Calculated properties

Compound  Space group  Case  Theory  Remark  Result
Hf4SSe6Te  Cm  sheet, 2 layers  rVV10  -  cleavage energy 0.39 J/m^2
GaSe2  -  isolated sheet  r²SCAN  -  ionisation energy 4.90 eV
C3CoN2PSr3  #6  -  SevenNet-l3i5 (machine-learned potential)  -  atomic volume 20.1 Å^3/atom
CsO4OsRb  #82  -  PBEsol  doubtful  hole effective mass mh* harmonically averaged over directions 6.469 m_0
CoV5  #65  (010) surface plane, 12.2 Å film  HISS  -  DOS near EF (about ±0.2 eV) 0.621 states/eV per atom
niobium gallium carbide MAX phase  #194  Mg substituting for Ga, 1 in 8  HSE06  -  DOS near EF (about ±0.4 eV) 0.321 states/eV per atom
chalcopyrite ZnGeP2  I-42d  Mg substituting for Zn, 1 in 8  SevenNet-0 (machine-learned potential)  -  substitution energy E_sub -0.24 eV
Hf8OsRu3Ti4  #139  -  SevenNet-l3i5 (machine-learned potential)  -  bulk modulus B0 141 GPa